PBEsol run on Zr2CN (R-3m, no. 166) finished: unit cell dimension a = 3.261 Å, cell parameter along the c axis = 15.99 Å, ρ_calc = 7.052 g/cc, mean nearest-neighbour (NN) spacing = 2.304 Å, min. internuclear distance = 2.301 Å
PBEsol run on Al4GeO8 (C2/m, no. 12), (001) surface plane, 7.6 Å film finished: surface energy per unit area = 1.5 J/m2
LDA run on In3Ga4AlN8 (Pm, no. 6), C_N center (site 4 of 8), 12.5% C (remark: doubtful) finished: total magnetization of the cell = 0.145 μB, largest on-site spin moment = 0.078 μB
optB88-vdW run on MoSSe (P-6m2, no. 187), Mo_Se[0] center, 24-atom cell finished: computed energy separation between the highest filled and lowest empty states = 0.000 eV
r²SCAN run on Pd6Si2Ge (P-6, no. 174) (remark: doubtful: it includes the strain energy of another functional's geometry) finished: formation energy per atom = -0.6 eV atom⁻¹
PBE run on La2NiSnO6 (P21/c, no. 14), (010) surface plane, 5.8 Å film finished: surface energy per unit area = 0.9 J/m2
PBE run on MoReS2Te2 (Imm2), (110) surface, 15.3 Å film finished: work function Φ = 4.6 eV
PBE run on TiSnSe3S, sheet finished: density of states N(E) averaged over approximately EF ± 0.4 eV = 0.253 states/eV per atom, mixing energy relative to isostructural TiSnS4 and TiSnSe4 sheets = -8.098 meV atom⁻¹
PBEsol run on WO3 (Pm-3m), N substituting for O, 1 in 24 finished: computed energy separation between the highest filled and lowest empty states = 0.000 eV
PBEsol run on ZrTiSi2 (Pmc21), (010) surface, 5.1 Å film finished: work function Φ = 4.0 eV
PBEsol run on PtNiCuAl2 (P3m1, no. 156) finished: unit cell dimension a = 4.057 Å, cell parameter along the c axis = 5.010 Å, ρ_calc = 8.633 g/cc, mean nearest-neighbour (NN) spacing = 2.443 Å, min. internuclear distance = 2.401 Å
r²SCAN run on Mo2SSe2Te (P3m1), neutral Se-on-S antisite, 24-atom cell finished: computed width of the largest electronic gap close to EF = 0.591 eV, computed energy separation between the highest filled and lowest empty states = 0.591 eV
PET-OMat-S (machine-learned potential) run on SnGeSe4 (P2/m, no. 10), Ge_Sn[0] center, under +1.5% of biaxial strain in the (100) plane ({0001} on the underlying hexagonal axes), 24-atom cell, from the pure elements (remark: doubtful: it includes the strain energy of another functional's geometry) finished: energy of formation = 0.5 eV
r²SCAN run on NbSi3C4 (P3m1), B substituting for C (site 2 of 4), 1 in 16 finished: substitutional energy = 0.9 eV
PET-MAD-S 1.6+D3(BJ) (machine-learned potential) run on monoclinic AlGaO3 (C2/m, no. 12), (100) surface plane, 10.4 Å film finished: surface energy per unit area = 1.2 J/m2
HSE06@PBE run on Ga2PAs (P3m1, no. 156), (11-20) surface plane, 7.8 Å film finished: CBM depth below vacuum = 3.5 eV
PBE run on NiCoAl (F-43m, no. 216), (110) surface plane, 5.8 Å film finished: density of states N(E) averaged over approximately EF ± 0.2 eV = 1.287 states/eV per atom, spin polarisation in the vicinity of the Fermi level = -65.08 %, largest on-site spin moment = 1.329 μB
PBEsol run on Cs4SnPb3Cl12 (Im-3m, no. 229) (remark: doubtful: the cell and its end members may not have kept one structure) finished: excess enthalpy over a mechanical mixture of Pm-3m CsPbCl3 and Pm-3m CsSnCl3 = 0.877 meV atom⁻¹
MEAM (force field) run on MnFeNi (Pmmm, no. 47) finished: mean atomic volume = 12 Å3/atom
PBEsol run on CaBGeP (P4/nmm, no. 129) finished: computed bandgap energy = 0.0 eV
r²SCAN run on tetragonal scheelite BiVO4 (I41/a, no. 88), Cl_O center, 3.12% Cl (remark: doubtful: differences from other cells or methods may come from unequal k-meshes, smearings or other settings) finished: largest on-site spin moment = 0.688 μB
PW91 run on MgBC (P-6m2), (11-20) surface, 7.1 Å film finished: work function Φ = 3.4 eV
r²SCAN run on RuTiO4 (Cmmm, no. 65), (010) surface plane, 13.3 Å film finished: density of states N(E) averaged over approximately EF ± 0.2 eV = 0.314 states/eV per atom, spin polarisation in the vicinity of the Fermi level = -89.63 %, largest on-site spin moment = 1.132 μB
r²SCAN run on ScAl3N4 (P3m1, no. 156), (11-20) surface plane, 8.0 Å film finished: surface energy per unit area = 1.9 J/m2
EAM (force field) run on WMo (Imma), (010) surface, 8.9 Å film finished: surface energy per unit area = 2.4 J/m2
PBEsol run on TaW6 (C2/m) finished: density of states N(E) averaged over approximately EF ± 0.2 eV = 0.393 states/eV per atom, VRH shear modulus G = 146.8 GPa, modulus of elasticity (Hill average) = 380.0 GPa, ν_VRH = 0.294, isotropic aggregate VP = 5.126 km/s, transverse wave speed cT in a polycrystalline solid = 2.770 km/s
MACE-MPA-0 (machine-learned potential) run on MgZnSSe (P3m1, no. 156), (11-20) surface plane, 16.1 Å film finished: surface energy per unit area = 0.3 J/m2
optB86b-vdW run on alpha-Ga2O3, (0001) surface plane, 9.0 Å film finished: valence band maximum below the vacuum level = 7.1 eV
rev-vdW-DF2 run on In3GaSe4 (P3m1, no. 156), Si_In center (site 3 of 3), 16.7% Si finished: computed energy separation between the highest filled and lowest empty states = 0.000 eV
r2SCAN+rVV10 run on TiVGe4 (F222), Mn substituting for V, 1 in 6 (remark: doubtful: it includes the strain energy of another functional's geometry) finished: substitutional energy = 0.8 eV
LDA run on MnBi2Se2Te2 (R-3m) finished: computed bandgap energy = 0.4 eV
r²SCAN run on Y3Pd4 (R-3, no. 148), Ni_Pd center (site 2 of 3), 1 in 16 finished: substitutional energy = 1.2 eV